With r²SCAN with HSE06 band edges, we obtain for a P_O center in monoclinic gallium sesquioxide (on the 4i site with 3 Ga neighbours at a mean 1.87 Å) (remark: this method missed its lab check) a highest stable charge q of 7 e. With r²SCAN+rVV10, we obtain for an adsorbed Pt monomer on Ti(0001) stretched biaxially by 3% (remark: not checked against measurements) a lowest-barrier direction's hop activation energy of 0.196 eV. Calculations on a ferroelectric Pca2_1 HfO2(001) film sandwiched between Hf-terminated HfN(111) electrodes under short-circuit conditions (8 cation planes thick, rock-salt HfN strained to fit the film, abrupt single-domain model, polarization counted from cubic fluorite) with r²SCAN+rVV10 (remark: not checked against measurements; the electrode is strained by up to 5.8%) yield an out-of-plane zero-field polarization of the structure at the film center, relative to cubic fluorite of 60.1 μC/cm2, a dielectric displacement at the film centre of 61.9 μC/cm2 and a relative change in out-of-plane lattice spacing from bulk to film center at the same in-plane lattice of -0.3 %. With HSE06 on r²SCAN geometries, we obtain for an O atom (bonded to 2 Ga and 1 Zn at 1.83 to 2.11 Å) in amorphous Ga-Zn oxide (Ga:Zn = 1:2) (defect-free, quenched sample 5) (remark: such values missed their lab check; a learned potential made the glass) an electric quadrupole coupling constant C_Q of the O-17 nucleus of 4.86 MHz.